Computed values

| Formula | System | Functional | Remark | Result |
|---|---|---|---|---|
| (001)-oriented SrVO3/P4mm-PbTiO3/SrVO3 heterostructure with VO2-terminated electrodes under short-circuit boundary conditions | 17 cation layers, PbO-terminated, cubic perovskite SrVO3 strained to match the film, abrupt interfaces, single domain | PBEsol with a finer k-mesh on r2SCAN+rVV10 geometries | the same calculation in r2SCAN+rVV10 missed its lab check; carriers spilled into the film in r2SCAN+rVV10, so barriers and fields reflect a pinned band edge, not the interface; includes any change in the interface's bonding | n-type SBH difference between polarization states (away from minus toward the electrode) 0.93 eV |
| SiBr3Cl_ads → SiBr2Cl_ads + Br_ads on silicon-terminated Mo3Si(110) | - | RPBE//rev-vdW-DF2 | DFT didn't follow the whole path; the reactant is unbound in this method, so this means little | barrier height from the adsorbed reactant to the transition state 0.21 eV |